Computed values

According to DFT (PBE), a neutral N-site vacancy (next to 1 Al and 3 Ga) in GaAlNP [No. 156] (36 atoms/cell) (remark: doubtful) has a total magnetization of the cell of 0.344 μ_B and a largest on-site spin moment of 0.032 μ_B.
At the PBE+D3(BJ) level, Si<sub>3</sub>C(11-20) [No. 156] (thickness t = 6.8 Å) shows an ionization potential of 4.85 eV.